monoclinic GaBr (gallium monobromide) (C2/m, no. 12) was studied in r2SCAN+D3(BJ), where its volume equals 31.7 Å³ per atom. FrPtF6 (R-3m) (+2% biaxial strain in the (0001) plane) was studied in GGA-PBEsol, where its lowest optical phonon at the zone centre (negative if imaginary) equals 34.40 cm⁻¹. Within GGA-PBEsol, orthorhombic Ga$_{3}$AlNSb$_{3}$ (Pmm2, no. 25) is found to have a formation energy of 0.10 eV per atom. AuAg5 (P-62m) was studied in r²SCAN, where its resistivity from phonons at 300 K (in the basal plane) equals 2.725 μΩ cm, its resistivity from phonons at 300 K (along c) equals 2.771 μΩ cm, its electron-phonon coupling constant λ equals 0.164 and its electrons' mean free path at 300 K equals 36.37 nm.